First-principles data

DD-RSH-CAM run on tetragonal PbTiO3 (P4mm), interstitial Ru finished: closest ruthenium–oxygen distance, charge state +4 = 1.89 Å, closest ruthenium–oxygen distance, charge state +3 = 1.90 Å, closest ruthenium–oxygen distance, charge state +2 = 1.99 Å, closest ruthenium–oxygen distance, charge state +1 = 2.05 Å, closest ruthenium–oxygen distance, charge state 0 = 2.06 Å
DFT (r2SCAN) run on cubic Y2O3 (Ia-3), interstitial Ru finished: closest ruthenium–oxygen distance, charge state +5 = 1.98 Å, closest ruthenium–oxygen distance, charge state +4 = 1.98 Å, closest ruthenium–oxygen distance, charge state +3 = 2.11 Å, closest ruthenium–oxygen distance, charge state +2 = 2.18 Å, closest ruthenium–oxygen distance, charge state +1 = 2.20 Å, closest ruthenium–oxygen distance, charge state 0 = 2.39 Å
DD-RSH-CAM run on LiNbO3-type lithium metatantalate, Ru_Ta defect finished: closest ruthenium–oxygen distance, charge state -3 = 2.07 Å, off-centre displacement of the Ru atom at charge -3 = 0.12 Å
hybrid DFT (HSE06) run on ferroelectric lithium metaniobate, Ru_Li defect (remark: this charge state isn't settled) finished: closest ruthenium–oxygen distance, charge state +1 = 2.08 Å, off-centre displacement of the Ru atom at charge +1 = 0.35 Å, closest ruthenium–oxygen distance, charge state -1 = 2.04 Å, off-centre displacement of the Ru atom at charge -1 = 1.61 Å
DFT (r2SCAN) run on cubic strontium titanium trioxide (Pm-3m), Ru_Sr defect finished: closest ruthenium–oxygen distance, charge state +3 = 1.93 Å, off-centre displacement of the Ru atom at charge +3 = 0.98 Å, closest ruthenium–oxygen distance, charge state +1 = 1.95 Å, off-centre displacement of the Ru atom at charge +1 = 1.04 Å, closest ruthenium–oxygen distance, charge state 0 = 1.98 Å, off-centre displacement of the Ru atom at charge 0 = 1.12 Å
DD-RSH-CAM run on tetragonal barium metatitanate, Ru_Ti defect (remark: the perfect host is probably unstable at 0 K; this charge state isn't settled) finished: closest ruthenium–oxygen distance, charge state +4 = 1.82 Å, off-centre displacement of the Ru atom at charge +4 = 0.16 Å, closest ruthenium–oxygen distance, charge state +2 = 1.83 Å, off-centre displacement of the Ru atom at charge +2 = 0.17 Å, closest ruthenium–oxygen distance, charge state +1 = 1.83 Å, off-centre displacement of the Ru atom at charge +1 = 0.14 Å
hybrid DFT (HSE06) run on tetragonal hafnium(IV) oxide, Ru_Hf defect (remark: this charge state isn't settled) finished: closest ruthenium–oxygen distance, charge state -4 = 2.04 Å, off-centre displacement of the Ru atom at charge -4 = 1.30 Å
DFT (r2SCAN) run on B-Ta2O5 (C2/c), Ru on Ta's site finished: closest ruthenium–oxygen distance, charge state -2 = 1.94 Å, off-centre displacement of the Ru atom at charge -2 = 0.19 Å, closest ruthenium–oxygen distance, charge state -3 = 1.96 Å, off-centre displacement of the Ru atom at charge -3 = 0.27 Å